First-principles data

At the r²SCAN level, Ba2O5Te (Pnma) shows an average volume per atom of 15.5 A^3/atom.